According to SOGGA, intermetallic PtRhCo8 (space group P4/m, #83) (1 + 1 superlattice) (remark: doubtful: it includes the strain energy of another functional's geometry) has a ΔE_f of 0.0 eV atom⁻¹.